Calculated properties

H–N bond cleavage (NH* → H* + N*) on Si-terminated C49-TiSi₂(021) in the a < c < b axis setting by r2SCAN+rVV10//rev-vdW-DF2 (remark: the same calculation in rev-vdW-DF2 missed its lab check) -> activation barrier from the adsorbed reactant 1.42 eV
neutral complex [HfCl₂(OH)₂(H₂O)₂] in water, distorted octahedral singlet complex by ωB97M-V/SMD//B3LYP-D4 with no outer waters -> Wiberg bond order from Hf to Cl 0.69, Wiberg bond order from Hf to hydroxide 0.95, lowest Wiberg bond order from Hf to water 0.31, highest Wiberg bond order from Hf to water 0.32